Crystal & Space group & System & Theory & Remark & Binding energy Eb between the vacancy and the I interstitial (zero-point vibrations omitted, positive if binding is favourable) [eV] & Energy released when the vacancy captures an interstitial I atom (positive if exothermic, with r²SCAN zero-point correction) [eV] \\
\hline
RhAl & No. 221 & iodine trapped by the aluminum vacancy, iodine with 8 Rh and 6 Al in its coordination shell & r2SCAN+rVV10 on rescaled r2SCAN geometries & not checked against measurements; the small cell strains the interstitial, raising its energy & 7.66 & 7.68 \\